DFT results

CdCN2 (R-3m) by HSE06 hybrid DFT → computed band gap 3.6 eV
Co₂Si₃W (P4̄m2, No. 115) by GGA-PBEsol → formation energy from the elements -0.4 eV atom⁻¹